{"compound": "cubic TiNbF6", "space_group": "#225", "method": "SevenNet-0 (machine-learned potential)", "bulk modulus [GPa]": 97}